Computed values

| Crystal | Symmetry | Theory | Result |
|---|---|---|---|
| Li5CuSb2S8 | P1, no. 1 | PET-OMAD-S (machine-learned potential) | shear modulus (Hill average) 13.73 GPa; Young's modulus (Hill average) 36.45 GPa; highest zone-centre vibration of the computed cell 403.5 cm⁻¹; energy of mixing from Cu3SbS4 and Li3SbS4 in the Pmn21 structure 3.250 meV/atom; Poisson's ratio (Hill average) 0.327; longitudinal speed of sound in a polycrystal 4.253 km/s |
| CsAuO | I4/mmm | PBEsol | shear modulus (Hill average) 9.88 GPa; Young's modulus (Hill average) 26.34 GPa; elastic constant C11 45.57 GPa; elastic constant C12 19.23 GPa; elastic constant C13 14.18 GPa; elastic constant C33 49.62 GPa |
| FeW3 | Fm-3m | EAM (force field) | shear modulus (Hill average) 125.6 GPa; Young's modulus (Hill average) 323.4 GPa; elastic constant C11 394.7 GPa; elastic constant C12 182.6 GPa; elastic constant C44 140.7 GPa; Poisson's ratio (Hill average) 0.287 |
| Ag2HgGeTe4 | I-42m, no. 121 | PET-OMAD-S+D3(BJ) (machine-learned potential) | shear modulus (Hill average) 13.43 GPa; Young's modulus (Hill average) 37.03 GPa; elastic constant C11 61.48 GPa; elastic constant C12 45.14 GPa; elastic constant C13 45.84 GPa; elastic constant C33 59.97 GPa |